Computed values

| formula | space group | functional | result |
|---|---|---|---|
| orthorhombic SrTe3S6 | #36 | r2SCAN+rVV10 | electron density-of-states effective mass 1.0 mₑ; effective DOS N_c (T = 300 K) 2.6e+19 cm^-3; energy difference between the first and second conduction bands 0.15 eV; effective mass of holes 0.72 mₑ; hole DOS mass m_dh 1.2 mₑ; VB effective density of states at 300 K 3.3e+19 cm^-3 |
| Na4PaU3N8 | R-3m | r2SCAN | electron density-of-states effective mass 4.8 mₑ; effective DOS N_c (T = 300 K) 2.6e+20 cm^-3; spacing of the two lowest conduction bands in the spin channel of the CBM 0.00 eV; energy separation to the opposite-spin conduction band minimum 0.17 eV; effective mass of holes 9.2 mₑ; hole DOS mass m_dh 6.4 mₑ |
| LiIrPbH6 | F-43m | r2SCAN shifted to the HSE06 gap | optical absorption edge at 10 μm⁻¹ (direct transitions only) 4.50 eV; direct contribution to the absorption coefficient at 589 nm 0.00 per μm; η_max of an ideal 0.5 μm thick solar cell (direct transitions only) 5.8 % |
| tetragonal La5SnSb4 | #87 | r2SCAN+rVV10 | C11 114 GPa; C12 31.8 GPa; C13 18.4 GPa; C33 133 GPa; C44 15.0 GPa; C66 30.1 GPa |
| rhombohedral TaSeS | #160 | r2SCAN+rVV10 | C11 186 GPa; C12 58.6 GPa; C13 8.1 GPa; C33 49.8 GPa; C44 13.4 GPa; C14 3.8 GPa |
| hexagonal Zr6MnSe2 | #189 | r2SCAN | density of electronic states at ε_F 0.63 per eV per atom |
| BaRh3B2 | P6/mmm | r2SCAN | CIE L* 74; a* (CIELAB colour) 2; CIELAB b* 7; colour coordinate C* (CIELAB) 8 |
| monoclinic In8Te12S3 | #15 | r2SCAN+rVV10 | electron effective mass along [100] 0.22 mₑ; conduction-band effective mass normal to the (001) plane 0.92 mₑ; electron effective mass along [010] 1.0 mₑ |
| ScZr5Ir6 | C2/m | r2SCAN | optical absorption per unit volume of a small spherical particle in water between 400 and 700 nm 14 μm²/μm³; optical absorption per unit volume of a small spherical particle in water between 700 and 1350 nm 4.6 μm²/μm³ |
| orthorhombic YFe2SiC | #63 | r2SCAN | formation energy -0.4 eV per atom |
| monoclinic CuSiF6·4H2O | #14 | r2SCAN+U+rVV10 | mean net atomic charge of Cu from Bader analysis 1.37 e; mean net atomic charge of H from Bader analysis 0.65 e; mean net atomic charge of Si from Bader analysis 3.41 e; mean net atomic charge of O from Bader analysis -1.21 e; mean net atomic charge of F from Bader analysis -0.86 e |
| monoclinic C8H40N4O16P4 | #14 | r2SCAN+rVV10 | O 2p PDOS per atom integrated over occupied states 5.0; centroid of the occupied O 2p PDOS (E_VBM = 0) -2.50 eV; N 2p PDOS per atom integrated over occupied states 3.5; centroid of the occupied N 2p PDOS (E_VBM = 0) -6.11 eV |
| cubic Ni2Sc2O7 | #227 | r2SCAN+U | mean net atomic charge of Ni from Bader analysis 1.58 e; mean net atomic charge of Sc from Bader analysis 2.13 e; mean net atomic charge of O from Bader analysis -1.06 e |
| tetragonal Pd5AuIn4 | #123 | r2SCAN | hyperbolic spectral bandwidth Δ(ħω) 0.00 eV; average imaginary part of the interband relative permittivity (800–2500 nm) 18 |
| cubic ScIrPtAl | #216 | r2SCAN | CIE L* 73; a* (CIELAB colour) 5; CIELAB b* 18; colour coordinate C* (CIELAB) 19 |
| orthorhombic LaNi2Ga5 | #71 | r2SCAN | interband part of Im ε(ω) at a photon energy of 3 eV 16; interband part of Im ε(ω) at a photon energy of 5 eV 9.7 |